1. Ge3SiO8 (space group Immm), neutral O vacancy (site 3 of 3), 36-atom cell: HSE06@PBE calculated largest gap near E_F 2.356 eV, calculated E_LUMO − E_HOMO 2.356 eV
2. InGaZnO₄ (space group R3m), neutral oxygen monovacancy (V_{O}) (next to 1 Ga and 3 In), 28-atom simulation cell: r2SCAN calculated largest gap near E_F 0.792 eV, calculated E_LUMO − E_HOMO 0.792 eV [experiment: undoped InGaZnO4 (R-3m): band gap = 3.5 eV (single crystal)]
3. ordered Ta₀.₅Nb₀.₅As₀.₅P₀.₅(010) slab (space group Imm2), d_slab = 6.8 Å: r2SCAN electronic density of states near the Fermi level (within about 0.2 eV) 0.435 states/eV per atom
4. Al₃NPAs (space group Imm2): r2SCAN heat of formation -0.73 eV atom⁻¹